DFT results

[RPBE//rev-vdW-DF2] H2* + Cl* → HCl* + H* on Ir(111) predosed to 7.8 Cl per nm², 1.03 nm² cell (remark: the layer rearranges into a higher form than its reference, and a lower one may exist; the search may have missed a lower arrangement of the layer): E_act vs. separately adsorbed reactants = 0.39 eV, Ea,rev (from separately adsorbed products) = 1.08 eV
[RPBE//rev-vdW-DF2] reaction Ni(iPr-dad)2* → Ni(CH3CH(CH3)NCHCHNC(CH3)CH3)(iPr-dad)* + H* on Ni/Si-terminated NiSi(111) precovered with 7.8 Ni per nm², 1.54 nm² cell, iPr-dad: 1,4-diisopropyl-1,4-diazabutadiene (remark: the barrier may be too high, as the path starts above the reactants' lowest state): activation energy from the adsorbed reactant = 1.20 eV, transition-state energy relative to the gas-phase reactant = 0.99 eV
[PBEsol at r²SCAN's lattice] theta-Al2O3 (space group C2/m), Ga on Al's site next to interstitial H, charge +1, C1 symmetry, local vibrational mode: the 2nd highest of 3, a bend or wag of H across its bonds to O and O: harmonic wavenumber for a supercell of 100 lattice sites with single-k-point sampling = 1426 cm⁻¹
[rev-vdW-DF2] reaction of adsorbed H2O with adsorbed chlorine to form adsorbed HCl and adsorbed OH on Al/Cu-terminated η2-CuAl(001), with cell axes ordered b < c < a (remark: not checked against measurements): ΔrE for separately adsorbed species = 0.77 eV
[HSE06 on r²SCAN geometries] amorphous In-Ga oxide (In:Ga = 3:1), In atom (bonded to 5 O; to 6 O without the defect; 2.52 Å from the defect) at an O vacancy with one H 2.6 Å away (charge -1; as H on metal; the missing O was bonded to 3 In; the metals nearest to the vacant site are In at 1.6 Å, In at 2.2 Å, In at 2.5 Å, In at 2.8 Å and Ga at 3.0 Å) (remark: such values missed their lab check, which had only other elements; a learned potential made the glass; it may ionize in a larger cell; metals trap two of the electrons, and in HSE06 such forms are almost never as stable as charge +1): ¹¹⁵In nuclear quadrupole coupling constant (C_Q) = 252 MHz
[PBEsol at r²SCAN's lattice] wurtzite AlN (space group P63mc), Be–Ge defect pair (Be_Al–Ge_Al), charge +1, C1 symmetry, local vibrational mode: the only one, in a phonon gap (remark: its lab check passed, but had no case like this): harmonic vibrational frequency = 590 cm⁻¹
[r²SCAN+rVV10] h-BN-like bulk Al0.67Sc0.33N (layers kept flat) with 2.08% cation-site Zn and 2.08% anion-site O substitution, stress-free, one quasi-random Al31Sc16ZnN47O cell: average Bader charge of Al = 2.51 e, average Bader charge of Sc = 1.89 e, average Bader charge of Zn = 1.10 e, average Bader charge of N = -2.29 e, average Bader charge of O = -1.47 e
[harmonic transition-state theory on RPBE//rev-vdW-DF2] the reaction Rh(PF3)* → Rh* + PF3* on Al/Rh-terminated RhAl(110) precovered with 11.9 Al per nm², 1.01 nm² cell: base-10 logarithm of the forward reaction rate constant in s⁻¹ at 200 °C = 7.1, base-10 logarithm of the forward reaction rate constant in s⁻¹ at 300 °C = 8.2, base-10 logarithm of the forward reaction rate constant in s⁻¹ at 400 °C = 9.0, log10 of the reverse reaction rate per site in s⁻¹ at unit coverages and 300 °C = 12.4
[DFT (LDA)] perovskite modification of NaTaO3, (111) film at +2% biaxial strain, space group P21/c, pseudocubic axes a ≤ b ≤ c, single domain at 0 K and fixed strain (remark: the same calculation in r2SCAN+rVV10 missed its lab check; the soft mode is very sensitive to the pseudopotentials): large-signal εr (E ⊥ film plane, ±1 MV/cm) = 125, induced polarization along the film normal at E = 1 MV/cm = 10.97 μC cm⁻², energy-storage density W at 1 MV/cm normal to the film = 5.12 J/cm³
[optB86b-vdW on r²SCAN geometries] W2C (space group P-31m), K on W's site, rich limits set by the pure elements or spontaneous vacancies, ignoring other compounds (remark: not checked against measurements): solution energy of K under W-rich conditions, relative to bulk K = 5.11 eV, solution energy of K under C-rich conditions, relative to bulk K = 5.03 eV
[DFT-r2SCAN] cubic NiSi2 (space group Fm-3m), Co on the Ni site, rich limits set by the pure elements or spontaneous vacancies, ignoring other compounds (remark: not checked against measurements): solution energy of Co under Ni-rich conditions, relative to bulk Co = -1.34 eV, solution energy of Co under Si-rich conditions, relative to bulk Co = -1.67 eV
[ωB97X-D3(BJ)] gaseous WCl5(NMe3), name: pentachloro(trimethylamine)tungsten: maximum Hirshfeld Nα − Nβ on one Cl atom = 0.08, trimethylamine-ligand Hirshfeld spin population = 0.01
[r²SCAN+rVV10] (111)B-oriented InAs with a clean 2×2 surface, reaction PH3(g) → PH2* + H* (dissociative adsorption) at two atoms of one trimer (bare As and bare As), 1.92 nm² cell (remark: not checked against measurements): ΔE_ads before reaction (negative if bound) = -0.33 eV
[r²SCAN-D4/SMD//B3LYP-D4 with 12 explicit outer waters] complexation equilibrium [Y(C2H4NO2)(H2O)6]²⁺ + C2H4NO2⁻ ⇌ [Y(C2H4NO2)2(H2O)4]⁺ + 2 H2O in water, ligand, in any protonation state: glycinate (remark: the same calculation in ωB97M-V/SMD missed its lab check; the method's mean absolute error on like measurements is 2.9 log units): lg K for complex formation at 25 °C = 3.6
[DFT-r2SCAN] HfSiO4 (space group I41/amd), K on Si's site: Bader charge on K for defect charge state q = +3 = 0.81 e, Bader charge on K for defect charge state q = +2 = 0.79 e, Bader charge on K for defect charge state q = +1 = 0.79 e, Bader charge on K for defect charge state q = 0 = 0.78 e, Bader charge on K for defect charge state q = -1 = 0.80 e, Bader charge on K for defect charge state q = -3 = 0.77 e
[PBE0-D3(BJ)/SMD//B3LYP-D4 with 12 explicit outer waters] reaction [Bi(CH3N5)(OH)(H2O)4]²⁺ ⇌ [Bi(CH3N5)(OH)2(H2O)3]⁺ + H⁺ in aqueous solution, ligand, in any protonation state: 5-aminotetrazolate (remark: the same calculation in ωB97M-V/SMD missed its lab check; the method's mean absolute error on like measurements is 2.2 log units): pK_a at 25 °C = -1.2